Calculations on Cu2ZnGa (space group Pnma) with DFT-PBEsol yield a direction-averaged CLTE (PBEsol, full QHA, T = 300 K) of 22.6 ×10⁻⁶ K⁻¹ and an absolute ratio of negative- to positive-Grüneisen mode contributions to thermal expansion at room temperature (PBEsol) of 0.0 %. With DFT-PBEsol, we obtain for Al6Hf7 (space group R-3m) a direction-averaged CLTE (PBEsol, full QHA, T = 300 K) of 9.1 ×10⁻⁶ K⁻¹ and a fraction of the positive thermal expansion canceled by negative-Grüneisen modes at room temperature (PBEsol) of 0.0 %. With DFT-PBEsol, we obtain for YbAg2 (space group Imma) a direction-averaged CLTE (PBEsol, full QHA, T = 300 K) of 17.3 ×10⁻⁶ K⁻¹, a fraction of the positive thermal expansion canceled by negative-Grüneisen modes at room temperature (PBEsol) of 6 % and a bulk modulus at 0 K times the square of the mean linear thermal expansion coefficient at room temperature (PBEsol) of 15.7 J/(m³ K²). With DFT-PBEsol, we obtain for CaBe2Ge2-type As2Ni2Pr a direction-averaged CLTE (PBEsol, full QHA, T = 300 K) of 13.2 ×10⁻⁶ K⁻¹ and an absolute ratio of negative- to positive-Grüneisen mode contributions to thermal expansion at room temperature (PBEsol) of 0.0 %.